DFT results

Crystal  Symmetry  Case  Method  Remark  Resistivity at 300 K [μΩ cm]  experiment
tetragonal Hf2Ag  I4/mmm  -  r2SCAN  -  18.2  -
rhombohedral Cu5Sn  R32  with the lattice vectors of Cu5Ge  r2SCAN  -  5.3  unstrained Cu5Sn (phase not stated): resistivity 27.5 μΩ cm (298 K)
hexagonal SrSi2  P6_3mc  with the lattice vectors of BaSi2  PBEsol  doubtful  37.2  -
hexagonal PdIn  P6/mmm  -  r2SCAN  -  11.0  -
L12 ZrRh3  Pm-3m  -  r2SCAN  -  11.9  -
LaRu  Pm-3m  -  PBEsol  -  45.3  -
orthorhombic ZrAl2Si  Cmcm  -  r2SCAN  -  29.4  -
Ta5Mo  Cmmm  -  PBEsol  -  15.9  -
hexagonal Si2CGe  P6_3mc  -2.25% equibiaxial strain in (0001), other strain components zero  PBEsol  -  41.8  -
LuCo2BGe  I4mm  -  r2SCAN  -  13.1  -
tetragonal Ba2TaS2Se2  I4/mmm  -  r2SCAN  -  87.5  -
Y3ScO  Pm-3m  -  PBEsol  -  55.0  -
cubic ScTaMo4  F-43m  -  PBEsol  -  14.3  -
trigonal SrLuZn2Si2  P-3m1  -  PBEsol  -  42.4  -
In  I4/mmm  +1.6% uniaxial strain along [110], other dimensions held  r2SCAN  -  11.8  unstrained In (I4/mmm): resistivity 8.33 μΩ cm (273 K, printed as conductivity)
LuCu2  Fd-3m  -  PBEsol  doubtful: differences from other cells or methods may come from unequal k-meshes, smearings or other settings  41.9  -
tetragonal RuO2  P4_2/mnm  [100]–[001] shear strain: +1.12%  PBEsol  -  39.2  unstrained RuO2 (P42/mnm): resistivity 50 μΩ cm (approximate value)
VAgZn2  P4/mmm  on the lattice of VAgAl2  r2SCAN  -  25.2  -
WRuIr2  Ama2  -  PBEsol  -  11.6  -
RuAl7  P4/mmm  -  r2SCAN  -  11.3  -
tetragonal HfZr2Ag  P4/mmm  -  r2SCAN  -  39.1  -
rhombohedral BaRh2Ga  R-3m  -  r2SCAN  -  48.2  -
tetragonal WAgGa  P4/nmm  -  PBEsol  -  33.8  -
cubic Sr2AuCu  Fm-3m  -  PBEsol  -  15.6  -
trigonal ordered Ta0.5Nb0.5W2  P-3m1  -  PBEsol  -  3.8  -
tetragonal ZrRuIr6  P4/mmm  -  PBEsol  -  14.6  -
tetragonal ScTiP2  I4_1/amd  -  r2SCAN  -  39.3  -
hexagonal ZrAu3  P6_3/mmc  -  PBEsol  -  44.9  -
Ti2Nb2N3  C2/m  -  PBEsol  -  39.9  -
La2PtCuZn4  Amm2  -  PBEsol  -  43.6  -
rhombohedral YNb3Al8  R3m  -  r2SCAN  -  61.7  -
cubic HfCu4Al  F-43m  -  PBEsol  -  29.0  -